formula  symmetry  case  theory  strain energy [meV atom⁻¹]  uniaxial normal stress (compression negative) [GPa]
NiCr2Se4  Fd-3m  +0.75% uniaxial strain along [001]  MACE-MPA-0 (machine-learned potential)  0.249  0.557